Calculated properties

crystal & space group & functional & result \\
\hline
CdAg6Al & P4/mmm & PBEsol & elastic modulus C33 133.2 GPa; elastic modulus C44 54.46 GPa; Poisson's ratio (Hill) 0.374; polycrystalline P-wave velocity 3.991 km s⁻¹; S-wave velocity of the polycrystalline material 1.788 km s⁻¹; elastic-constant Debye temperature TD 234.6 K \\
CaNiAg4 & P-6m2 & PBEsol & elastic modulus C33 172.5 GPa; elastic modulus C44 33.65 GPa; direction-averaged ωp 5.020 eV; in-plane Drude plasma frequency 4.901 eV; c-axis Drude plasma frequency 5.248 eV; direction-averaged ρλ 14.14 10⁻¹⁶ Ω m² \\
K2HfCl4Br2 & I4/m & PBEsol & elastic modulus C33 21.70 GPa; elastic modulus C44 6.27 GPa; Poisson's ratio (Hill) 0.279; polycrystalline P-wave velocity 2.287 km s⁻¹; S-wave velocity of the polycrystalline material 1.267 km s⁻¹; elastic-constant Debye temperature TD 136.4 K \\
Hf4PdAl & I422 & r2SCAN & elastic modulus C33 160.6 GPa; elastic modulus C44 36.85 GPa; Poisson's ratio (Hill) 0.412; polycrystalline P-wave velocity 3.673 km s⁻¹; S-wave velocity of the polycrystalline material 1.418 km s⁻¹; elastic-constant Debye temperature TD 177.0 K \\
CuAlBr4 & I-4 & SOGGA & elastic modulus C33 21.30 GPa; elastic modulus C44 11.78 GPa; Poisson's ratio (Hill) 0.182; polycrystalline P-wave velocity 2.142 km s⁻¹; S-wave velocity of the polycrystalline material 1.336 km s⁻¹; elastic-constant Debye temperature TD 143.8 K \\
Rh3ZnGa2 & P4/mmm & PBEsol & elastic modulus C33 313.9 GPa; elastic modulus C44 102.8 GPa; Poisson's ratio (Hill) 0.307; polycrystalline P-wave velocity 5.594 km s⁻¹; S-wave velocity of the polycrystalline material 2.951 km s⁻¹; elastic-constant Debye temperature TD 414.8 K \\
Zr3HfAl8 & P3m1 & PBEsol & elastic modulus C33 233.9 GPa; elastic modulus C44 89.27 GPa; Poisson's ratio (Hill) 0.191; polycrystalline P-wave velocity 6.781 km s⁻¹; S-wave velocity of the polycrystalline material 4.191 km s⁻¹; elastic-constant Debye temperature TD 532.9 K \\
LuCuGa & P63/mmc & PBEsol & elastic modulus C33 119.8 GPa; elastic modulus C44 60.59 GPa; Poisson's ratio (Hill) 0.244; polycrystalline P-wave velocity 4.252 km s⁻¹; S-wave velocity of the polycrystalline material 2.475 km s⁻¹; elastic-constant Debye temperature TD 315.1 K \\